Simulation summary

- rhombohedral Mg2Zn5STe6 (R3m, rhombohedral), neutral Te-site vacancy (site 1 of 6), 42-atom simulation cell, with respect to the elemental phases: optPBE-vdW (remark: doubtful: it includes the strain energy of another functional's geometry) formation energy 2.49 eV